DFT results

BLYP+D3(BJ) run on NaGaAs (C2/m), at 6 GPa finished: atomic volume = 19.6 Å3/atom
DFT-HSE06 run on RbLiCdSe2 (I-4m2), on the lattice of RbLiCdS2 finished: theoretical minimum direct band gap = 2.646 eV